{"formula": "TeSe", "sg": "No. 5", "case": "I substituting for Te (site 2 of 2), substitution level 1/18", "xc": "DFT-PBE", "cell parameter a [Å]": 13.62, "b [Å]": 4.347, "lattice parameter c [Å]": 8.025, "average distance from the dopant site to its 2 nearest neighbors [Å]": 3.132, "relative variation of the volume per atom [%]": 0.507}
{"formula": "Bi2SSeTe", "sg": "No. 160", "case": "free-standing 2D crystal, 2-layer-thick film", "xc": "PBE+D3(BJ)", "remark": "doubtful", "E_vac − E_VBM [eV]": 4.91}
{"formula": "Cd3MgS2Te2", "sg": "No. 160", "case": "(11-20) slab, 8.7 Å thick film", "xc": "DFT-PBE", "E_vac − E_VBM [eV]": 5.57}
{"formula": "Al4Sr", "sg": "No. 139", "case": "Ge substituting for Al (4-fold site), substitution level 1/20", "xc": "WC", "remark": "doubtful: it includes the strain energy of another functional's geometry", "energy of substitution [eV]": -0.09}
{"formula": "SnAuNi2", "sg": "No. 225", "xc": "DFT-PBEsol", "E_f [eV per atom]": -0.16}
{"formula": "Co3Fe2Al", "sg": "No. 164", "xc": "DFT-PBE", "mean density of states in a window of roughly ±0.4 eV centred on EF [states/eV per atom]": 0.478, "spin polarization around the Fermi energy [%]": -19.61, "highest spin moment of any atom [Bohr magnetons]": 2.762}
{"formula": "PdAs2", "sg": "No. 15", "case": "(001) slab, 13.3 Å thick film", "xc": "DFT (LDA)", "vacuum work function [eV]": 4.91}
{"formula": "B2NP", "sg": "No. 160", "xc": "PET-OMat-S (machine-learned potential)", "lowest zone-centre optic mode frequency (negative when imaginary) [cm-1]": 292.6}
{"formula": "trigonal Te", "sg": "P3121", "case": "(0001) surface, 6.0 Å film", "experimental value": "Te (P3121): ionisation energy = 4.9 eV (photoemission threshold)", "xc": "DFT-HSE06", "E_vac − E_VBM [eV]": 5.67}
{"formula": "Al4In", "sg": "No. 139", "case": "neutral In interstitial, In-rich environment, 25 atoms per supercell", "xc": "DFT-PBE", "E_form [eV]": 1.94}
{"formula": "MoSeTe", "sg": "No. 187", "case": "neutral Te on the Se site, periodic cell with 24 atoms", "xc": "rev-vdW-DF2", "average displacement of first-nearest-neighbor atoms away from the defect site [Å]": 0.049, "greatest distance moved by any host atom [Å]": 0.050}
{"formula": "WGeSi", "sg": "I4mm", "case": "(100) surface, 9.9 Å film", "xc": "DFT-PBE", "⟨dNN⟩ [Å]": 2.610, "geometric slab thickness excluding atomic radii [Å]": 8.458, "shortest nearest-neighbor distance [Å]": 2.533}
{"formula": "MoTe4Br", "sg": "P-1", "xc": "HSE06@PBE", "computed minimum direct band gap [eV]": 1.210}
{"formula": "AlBN2", "sg": "No. 156", "xc": "DFT-PBEsol", "mean atomic volume [Å³ per atom]": 8.2}
{"formula": "BiSn3Ni3", "sg": "No. 8", "case": "(010) slab, 4.1 Å thick film", "xc": "DFT-r2SCAN", "surface energy σ [J/m^2]": 0.90}
{"formula": "In2Cu3ScO6", "sg": "No. 12", "case": "(010) slab, 9.8 Å thick film", "xc": "r²SCAN+D3(BJ)-ATM", "E_vac − E_VBM [eV]": 4.34}